{"formula": "NbN (niobium mononitride)", "sg": "Fm-3m, #225", "case": "stretched equally in all directions within (110), thickness unconstrained", "xc": "DFT (PBEsol)", "remark": "in r2SCAN the structure is unstable, or nearly so, even before it's strained", "mean in-plane true stress (at 0.8% biaxial strain) [GPa]": 4.00, "mean in-plane true stress (at 2% biaxial strain) [GPa]": 9.99, "mean in-plane true stress (at 4% biaxial strain) [GPa]": 18.6, "mean in-plane true stress (at 6% biaxial strain) [GPa]": 24.9, "mean in-plane true stress (at 8% biaxial strain) [GPa]": 29.0, "mean in-plane true stress (at 10% biaxial strain) [GPa]": 31.4}